orthorhombic perovskite BaPbO3, gap: own, wavelength: 589, thickness: 500 by r²SCAN with independent particles and r²SCAN0's gap => difference in optical absorption threshold between polarizations 0.05 eV, α(589 nm) 10.97 per μm, photovoltaic efficiency limit for an absorber thickness of 500 nm 16.6 %, independent-particle electronic dielectric constant 5.49
AgMgInSe3 [Cm] by r²SCAN+rVV10 with independent particles and HSE06's gap => difference in optical absorption threshold between polarizations 0.51 eV, independent-particle electronic dielectric constant 6.12, photovoltaic efficiency limit for an absorber thickness of 500 nm 26.7 %, α(589 nm) 5.08 per μm
Al2GeSe [I-42d], gap: HSE06, wavelength: 589, thickness: 500 by r²SCAN+rVV10 with independent particles and HSE06's gap => difference in optical absorption threshold between polarizations 0.04 eV, α(589 nm) 0.04 per μm, photovoltaic efficiency limit for an absorber thickness of 500 nm 10.1 %, independent-particle electronic dielectric constant 8.98
MgGeAs2 [I-42d] by r²SCAN+rVV10 with independent particles and HSE06's gap => difference in optical absorption threshold between polarizations 0.22 eV, independent-particle electronic dielectric constant 9.78, photovoltaic efficiency limit for an absorber thickness of 500 nm 25.5 %, α(589 nm) 3.85 per μm
Ag2BeSiS4 [I-4], gap: G0W0, wavelength: 248, thickness: 500 by r²SCAN+rVV10 with independent particles and G0W0's gap => difference in optical absorption threshold between polarizations 0.26 eV, α(248 nm) 42.32 per μm, photovoltaic efficiency limit for an absorber thickness of 500 nm 0.2 %, independent-particle electronic dielectric constant 5.63, ν_d 20.2
NaZn(OH)3 [P42bc], gap: HSE06, wavelength: 589, thickness: 500 by r²SCAN+rVV10 with independent particles and HSE06's gap => difference in optical absorption threshold between polarizations 0.07 eV, α(589 nm) 0.00 per μm, photovoltaic efficiency limit for an absorber thickness of 500 nm 0.0 %, independent-particle electronic dielectric constant 2.50, ν_d 52.9
α-BaZn2As2 by r²SCAN+rVV10 with independent particles and HSE06's gap => difference in optical absorption threshold between polarizations 0.15 eV, independent-particle electronic dielectric constant 12.00, photovoltaic efficiency limit for an absorber thickness of 500 nm 13.3 %, α(589 nm) 13.24 per μm
CuNbO3 [C2/m] by r²SCAN with independent particles and HSE06's gap => difference in optical absorption threshold between polarizations 0.10 eV, independent-particle electronic dielectric constant 5.54, photovoltaic efficiency limit for an absorber thickness of 500 nm 14.7 %, α(589 nm) 0.00 per μm
Mg3Ru2O9 [P-1] by r²SCAN with independent particles and HSE06's gap => difference in optical absorption threshold between polarizations 0.09 eV, independent-particle electronic dielectric constant 6.33, photovoltaic efficiency limit for an absorber thickness of 30 nm 14.3 %, α(589 nm) 9.21 per μm
Hg2ZnS3 [Cmc21], gap: HSE06, wavelength: 589, thickness: 500 by r²SCAN with independent particles and HSE06's gap => difference in optical absorption threshold between polarizations 0.13 eV, α(589 nm) 6.59 per μm, photovoltaic efficiency limit for an absorber thickness of 500 nm 31.7 %, independent-particle electronic dielectric constant 6.80
AuSiP [R3m], gap: own, wavelength: 589, thickness: 500 by r²SCAN with independent particles and r²SCAN+rVV10's gap => difference in optical absorption threshold between polarizations 0.05 eV, α(589 nm) 18.15 per μm, photovoltaic efficiency limit for an absorber thickness of 500 nm 27.0 %, independent-particle electronic dielectric constant 12.94
ScSb3Te6 [R-3m] by r²SCAN with independent particles and HSE06's gap => difference in optical absorption threshold between polarizations 0.24 eV, independent-particle electronic dielectric constant 25.14, photovoltaic efficiency limit for an absorber thickness of 500 nm 19.6 %, α(589 nm) 66.19 per μm
α-Zn2V2O7, gap: HSE06, wavelength: 589, thickness: 500 by r²SCAN+rVV10 with independent particles and HSE06's gap => difference in optical absorption threshold between polarizations 0.10 eV, α(589 nm) 0.00 per μm, photovoltaic efficiency limit for an absorber thickness of 500 nm 0.0 %, independent-particle electronic dielectric constant 4.29, ν_d 20.0
double perovskite Sr2MgWO6 [I4/m], gap: G0W0, wavelength: 365, thickness: 500 by r²SCAN with independent particles and G0W0's gap => difference in optical absorption threshold between polarizations 0.01 eV, α(365 nm) 0.00 per μm, photovoltaic efficiency limit for an absorber thickness of 500 nm 0.0 %, independent-particle electronic dielectric constant 3.99, ν_d 33.1
ZnSn3Nb2O9 [Cm], gap: HSE06, wavelength: 589, thickness: 500 by r²SCAN with independent particles and HSE06's gap => difference in optical absorption threshold between polarizations 0.02 eV, α(589 nm) 0.00 per μm, photovoltaic efficiency limit for an absorber thickness of 500 nm 1.9 %, independent-particle electronic dielectric constant 5.33
Ba2Ti6O11N2 [Cm], gap: own, wavelength: 589, thickness: 500 by r²SCAN with independent particles and r²SCANh's gap => difference in optical absorption threshold between polarizations 0.26 eV, α(589 nm) 0.00 per μm, photovoltaic efficiency limit for an absorber thickness of 500 nm 4.7 %, independent-particle electronic dielectric constant 5.52, ν_d 10.1
GeSi7 [P-43m] by r²SCAN with independent particles and G0W0's gap => difference in optical absorption threshold between polarizations 0.00 eV, independent-particle electronic dielectric constant 10.96, photovoltaic efficiency limit for an absorber thickness of 500 nm 6.6 %, α(589 nm) 0.27 per μm
Al2Te5 [C2/m] by r²SCAN with independent particles and HSE06's gap => difference in optical absorption threshold between polarizations 0.08 eV, independent-particle electronic dielectric constant 11.54, photovoltaic efficiency limit for an absorber thickness of 500 nm 18.0 %, α(589 nm) 17.86 per μm
In3GaN4 [Cm] by r²SCAN with independent particles and HSE06's gap => difference in optical absorption threshold between polarizations 0.10 eV, independent-particle electronic dielectric constant 6.67